Calculated properties

Crystal, Symmetry, Case, lab value, Theory, Remark, Enthalpy of formation [eV per atom]
Mn8 Nd3 Sn4, P6_3mc, -, -, PBE, -, -0.15
In3Ag5O4, Pm, -, -, SevenNet-l3i5 (machine-learned potential), -, -0.33
Ba1 Ge1 Pt1, P-6m2, -, -, PBEsol, -, -0.77
MgZn2O3, C2, -, -, PBE, -, -1.84
Ag5 Cr8 O16, P-1, -, -, PBE+U, -, -1.72
Co2PtIrSi4, Pm, -, -, PBEsol, -, -0.70
Li2 Mn1 O8 V3, P31c, -, -, PBE+U, -, -2.44
tetragonal tungsten trioxide, P4/ncc, -, "WO3 (monoclinic, P21/c): formation enthalpy = -842.7 kJ/mol (298 K)", r²SCAN, doubtful: it includes the strain energy of another functional's geometry, -2.25
Mg1 Te8 Zn7, Pm, -, -, PBEsol, -, -0.44
SnPtSe4, -, sheet, -, PET-OMat-S (machine-learned potential), -, -0.39
RuO2, P42/mnm, -, "formation enthalpy = -305 kJ/mol, or -1.054 eV/atom", AM05, doubtful: it includes the strain energy of another functional's geometry, -1.01
Br1 Cs2 I1, P4/mmm, -, -, PBE, -, -1.74
Al6 Ca1 Co2 Ga3, P6/mmm, -, -, PBE, -, -0.34
Cs2PbO3, Cmcm, -, -, MACE-MPA-0 (machine-learned potential), -, -1.34
Gd2 Rb1 Si4, Ima2, -, -, PBE+U, -, -0.19
Co8 Cr1 Fe1 Nb2, P6_3mc, -, -, PBE, -, -0.01